## PtLaAsO6 (P312)
r2SCAN results
ΔH_f: -1.89 eV atom⁻¹

## ZrLaGe (P4/nmm)
optB86b-vdW results
V/N: 25.1 Å³ per atom